DFT results

amorphous In-Ga-Zn oxide (In:Ga:Zn = 4:1:1), O atom (bonded to 3 In and 1 Ga; 3.60 Å from the defect) at an O vacancy (charge +2; the missing O was bonded to 3 In and 1 Zn; nearest metals Zn at 2.1 Å, In at 2.4 Å, In at 2.7 Å, In at 2.8 Å and Ga at 3.2 Å) / LAK on r2SCAN geometries (remark: such values missed their lab check; a learned potential made the glass; includes a lasting rearrangement of the glass) / ¹⁷O QCC (C_Q): 2.51 MHz
(0001) face of beta-Si3N4 carrying 6.0 NH2 sites and 6.0 NH sites per nm², band of the antisymmetric C-H stretch of CH3 bonded to Si (4 modes per cell) at the reacting site after the step N-H* + SiMe3(NMe2) → N-SiMe2(NMe2)* + CH4, computational cell 1.5 nm² in area / PBEsol (remark: not checked against measurements; the product may have lower forms; rough, from few k-points) / IR intensity per cell summed over both in-plane directions: 19 km/mol